Computed values

At the DFT (r2SCAN) level, SrAu3Al4 (space group #123) shows a real part of the relative permittivity at 633 nm of -12 and an imaginary relative permittivity (2nk) at 633 nm of 9.6.
According to DFT (r2SCAN), Cu6GaO8 (space group #225) has a real part of the relative permittivity at 633 nm of 3.3 and an imaginary relative permittivity (2nk) at 633 nm of 3.0.
According to DFT (r2SCAN), NiPt2Zn (space group Cmmm) has a real part of the relative permittivity at 633 nm of -6.6 and an imaginary relative permittivity (2nk) at 633 nm of 21.
At the DFT (r2SCAN) level, TiPt2Zn (space group #139) shows a real part of the relative permittivity at 633 nm of 16 and an imaginary relative permittivity (2nk) at 633 nm of 29.
According to r2SCAN+rVV10, CsPdSe (space group #12) has a real part of the relative permittivity at 633 nm of 4.3 and an imaginary relative permittivity (2nk) at 633 nm of 1.0.
According to DFT (r2SCAN), Ho3Ag3Ga8 (space group #71) has a real part of the relative permittivity at 633 nm of 2.1 and an imaginary relative permittivity (2nk) at 633 nm of 34.
According to DFT (r2SCAN), Pd2Cu3Au (space group #123) has a real part of the relative permittivity at 633 nm of -10 and an imaginary relative permittivity (2nk) at 633 nm of 16.
According to DFT (r2SCAN), Y4AuGa3 (space group #25) has a real part of the relative permittivity at 633 nm of -1.9 and an imaginary relative permittivity (2nk) at 633 nm of 14.
According to DFT (r2SCAN), NiIrTe6 (space group R-3) has a real part of the relative permittivity at 633 nm of -9.2 and an imaginary relative permittivity (2nk) at 633 nm of 26.
At the DFT (r2SCAN) level, Ti2NbNi2 (space group #127) shows a real part of the relative permittivity at 633 nm of 0.60 and an imaginary relative permittivity (2nk) at 633 nm of 24.
According to DFT (r2SCAN), Ni8Al2Si (space group #12) has a real part of the relative permittivity at 633 nm of -8.4 and an imaginary relative permittivity (2nk) at 633 nm of 18.
At the DFT (r2SCAN) level, Ca2Pt4ZnGa3 (space group #115) shows a real part of the relative permittivity at 633 nm of -11 and an imaginary relative permittivity (2nk) at 633 nm of 16.